First-principles data

barium tungstate in P2_1/m, monoclinic, (001) surface, 21.8 Å thick by PBEsol => E_vac − E_CBM 4.04 eV
Tl5Cl3Br2 in C2/m, (010) surface, 8.8 Å film by LDA => E_vac − E_CBM 2.81 eV
YCuSi in P6_3/mmc, hexagonal, (11-20) surface, 4.1 Å thick by r2SCAN => E_vac − E_CBM 3.54 eV
CdZn3S4 in Cm, (010) surface, 5.8 Å film by LDA => E_vac − E_CBM 3.93 eV
Cs2AgCuO4 in Amm2, orthorhombic, (010) surface, 10.4 Å thick by r2SCAN => E_vac − E_CBM 2.63 eV
Bi2Si2O7 in C2/m, monoclinic, (110) surface, 16.7 Å thick by r2SCAN+D3(BJ)-ATM => E_vac − E_CBM 3.59 eV
Pb3CdSSe3, sheet by BEEF-vdW (remark: doubtful) => E_vac − E_CBM 3.61 eV
AsP5, nanosheet by LAK (remark: doubtful) => E_vac − E_CBM 4.00 eV
Mg2TaN3 in C2/c, monoclinic, (110) surface, 9.9 Å thick by HLE17 => E_vac − E_CBM 3.01 eV
Ge3O4, film with its surfaces parallel to the (010) planes, thickness ~12 Å, S replacing the outermost O atoms by vdW-DF-C09 => E_vac − E_CBM 3.98 eV
Pb4GeTe5 in I4, tetragonal, (110) surface, 21.3 Å thick by PBEsol => E_vac − E_CBM 3.64 eV
CaMgP in I4/mmm, tetragonal, (100) surface, 4.1 Å thick by PBEsol => E_vac − E_CBM 2.69 eV
HfTi2Se6 in P-31m, trigonal, nanosheet, 1L by HSEsol (remark: doubtful: this k-mesh is coarse for a metal) => E_vac − E_CBM 5.20 eV
SrCaNF in R3m, rhombohedral, (11-20) surface, 9.0 Å thick by r2SCAN-L => E_vac − E_CBM 1.80 eV
InAlS2 in Ima2, orthorhombic, (010) surface, 13.5 Å thick by PBEsol => E_vac − E_CBM 3.92 eV
hexalithium uranate in R-3m, rhombohedral, (10-11) surface, 15.5 Å thick by r2SCAN => E_vac − E_CBM 2.58 eV
yttrium tantalate in Pmn2_1, orthorhombic, (100) surface, 7.1 Å thick by r2SCAN+rVV10 => E_vac − E_CBM 2.27 eV
In3AlSb4 in P3m1, (11-20) surface, 11.3 Å film by r2SCAN+rVV10 => E_vac − E_CBM 3.82 eV
copper molybdate in Cmcm, orthorhombic, (110) surface, 14.4 Å thick by r2SCAN+rVV10 => E_vac − E_CBM 5.17 eV
BaCuMnSe3 in Cmcm, (110) surface, 3.8 Å film by r2SCAN+rVV10 => E_vac − E_CBM 4.45 eV
HBiSe2O6 in Cmc2_1, orthorhombic, nanosheet, 2-layer stack by PBEsol+D3(BJ) (remark: doubtful) => E_vac − E_CBM 2.89 eV
Na2HOBr in P2_1/m, monoclinic, (010) surface, 3.7 Å thick by HISS+SOC => E_vac − E_CBM 1.77 eV
SiSn in Pmna, orthorhombic, (100) surface, 8.3 Å film with H-terminated surfaces by LDA => E_vac − E_CBM 3.75 eV
TlCrOsO6 in P312, (11-20) surface, 7.6 Å film by r2SCAN => E_vac − E_CBM 5.90 eV
OsTe2, (010) film, about 13 Å thick, with S for the outermost Te by r2SCAN => E_vac − E_CBM 4.76 eV
Sn3GeS4Se4, nanosheet by r2SCAN+D3(BJ) => E_vac − E_CBM 5.45 eV
MgPb2S3 in Immm, orthorhombic, (100) surface, 7.9 Å thick by PBEsol => E_vac − E_CBM 3.19 eV
RbAg3Te2 in C2/m, monoclinic, (110) surface, 8.7 Å thick by r2SCAN => E_vac − E_CBM 2.80 eV
SrHgO2, film with its surfaces parallel to the (11-20) planes, thickness ~12 Å, Mg replacing the outermost Hg atoms by PBEsol => E_vac − E_CBM 2.25 eV
Cs2SiH6 in Fm-3m, cubic, (110) surface, 8.9 Å thick by r2SCAN => E_vac − E_CBM 1.66 eV
BiSeBr, neutral Bi vacancy in a sheet, 36-atom cell by mBEEF (remark: doubtful) => E_vac − E_CBM 6.63 eV
InGaN2 in Pmc21, (010) surface, 11.6 Å film by BEEF-vdW => E_vac − E_CBM 4.54 eV